First-principles data

HfO2 in Pca21, (110) surface, ending in 2 O over O, from the bulk band edges by HSE06 → electron affinity 0.9 eV; vs experiment: HfO2 (phase not stated): electron affinity = 2.5 eV